{"compound": "Ga4SeS3", "space_group": "Cm", "system": "sheet, 2 layers", "method": "PBEsol+D3(BJ)", "remark": "doubtful", "CBM depth below vacuum [eV]": 3.83}
{"compound": "In4GaPAs4", "space_group": "I-4m2", "system": "(100) face, 4.2 Å thick film", "method": "HSE06 hybrid DFT", "theoretical bandgap [eV]": 1.95}